At the HISS level, a (0001) film of BaMo3Te3 (about 11 Å thick, with Sr for the outermost Ba) shows a vacuum work function of 3.36 eV.